Calculated properties

EuZn2Sb2 (P-3m1) by r2SCAN+rVV10 → B0 52 GPa
K2NbI8 (C2/m) by r2SCAN+rVV10 → average Bader charge of K 0.84 e, average Bader charge of Nb 1.78 e, average Bader charge of I -0.43 e
cubic HfIrPdIn (F-43m, #216) by r2SCAN → average Bader charge of Hf 1.80 e, average Bader charge of Ir -1.61 e, average Bader charge of Pd -0.77 e, average Bader charge of In 0.57 e
rhombohedral RbK2SbF6 (R3, #146) by HSE06 → calculated bandgap 5.9 eV
tetragonal Ba2Rh3IrSn4 (P-4m2, #115) by r2SCAN → Fermi-level DOS including spin-orbit effects 0.59 per eV per atom
monoclinic RbKGeS3 (C2/m, #12) by r2SCAN+rVV10 → m*h,b 1.9 m₀, effective hole mass along a direction tilted 11° from the normal to the a–b plane 3.3 m₀, hole band mass in a direction inclined at 11° to [100] 10 m₀
tetragonal La2CrRh3As4 (P-4m2, #115) by r2SCAN → nearest-neighbour Rh–As distance 2.45 Å, nearest-neighbour Cr–As distance 2.58 Å, nearest-neighbour La–As distance 3.25 Å
orthorhombic VFeGe (Ima2, #46) by r2SCAN → nearest-neighbour Fe–Ge distance 2.40 Å, nearest-neighbour V–Ge distance 2.51 Å, nearest-neighbour V–Fe distance 2.55 Å
Co3Ni2Pt2 (C2/m) by r2SCAN → density of states at the Fermi level 0.84 per eV per atom
orthorhombic TlEuCl3 (Cmcm, #63) by r2SCAN+rVV10 → 300 K effective density of valence-band states NV 2.8e+21 cm^-3, energy separation to the next valence band of the same spin 0.00 eV
rhombohedral PaHCl (R-3m, #166) by r2SCAN+rVV10 → formation energy from the elements -1.1 eV per atom
tetragonal Ta3Mn4Ga (P4/mmm, #123) by r2SCAN → number of electrons in occupied 4p states per Ga atom 2.7, EF-referenced center of mass of the occupied Ga 4p partial DOS -3.64 eV
hexagonal Mg2Cu3In3 (P63/mcm, #193) by r2SCAN → magnesium electric field gradient (Vzz) -0.37 ×10²¹ V/m², EFG asymmetry parameter η at the Mg site 0.00, Mg NQCC (absolute value) 1.76 MHz, highest pure quadrupole resonance frequency of magnesium 0.529 MHz, copper electric field gradient (Vzz) 1.77 ×10²¹ V/m², EFG asymmetry parameter η at the Cu site 0.02
monoclinic Mg2PtZn6 (C2/m, #12) by r2SCAN → average volume per atom 16 Å³/atom
monoclinic Cu2Ag5Au4 (P2/m, #10) by r2SCAN → interband imaginary permittivity ε″ at 0.5 eV 60, interband imaginary permittivity ε″ at 0.75 eV 36, interband imaginary permittivity ε″ at 1 eV 25, interband imaginary permittivity ε″ at 1.25 eV 18, interband imaginary permittivity ε″ at 1.5 eV 12, interband imaginary permittivity ε″ at 2 eV 7.1
tetragonal La2Mn3IrSi4 (P-4m2, #115) by r2SCAN (remark: metallic, and in good metals electrons carry most of the heat) → bulk-to-shear modulus ratio 1.49, longitudinal elastic wave velocity (vl) 5.33 km/s, vt 3.17 km/s, average acoustic velocity 3.51 km/s, characteristic Debye temperature Θ 398 K, minimum lattice thermal conductivity κ_min 0.94 W/(m·K)
monoclinic Li3PaPu2Se6 (C2/m, #12) by r2SCAN → formation energy from the elements -1.7 eV per atom
ScCoIr2Ga4 (R-3m) by r2SCAN → density of states at the Fermi level 0.48 per eV per atom
tetragonal Ca2Ni6P5 (I4/mmm, #139) by r2SCAN → C11 256 GPa, C12 71.4 GPa, C13 86.9 GPa, C33 242 GPa, C44 87.0 GPa, C66 55.0 GPa
trigonal Mg4Ga3 (P-3, #147) by r2SCAN → ρλ along the worst axis 27.1 ×10⁻¹⁶ Ω m²
rhombohedral Mg2In3CrS8 (R-3m, #166) by r2SCAN → electron DOS mass mde 2.9 m₀, Nc at 300 K 1.3e+20 cm^-3, energy separation to the next conduction band of the same spin 0.32 eV, hole mass 2.0 m₀, hole DOS mass mdh 5.2 m₀, 300 K effective density of valence-band states NV 3e+20 cm^-3
triclinic CsVPS5 (P-1, #2) by r2SCAN+rVV10 → electron effective mass along [100] 1.5 m₀, electron m* at 15° relative to [011] 40 m₀
monoclinic TiTa3Nb3 (P21/m, #11) by r2SCAN → perceptual lightness L* 74, a* (CIELAB colour) 4, b* value -2, CIELAB chroma C* 5
monoclinic CaLaAuSe3 (P21/m, #11) by r2SCAN+rVV10 → formation energy from the elements -1.7 eV per atom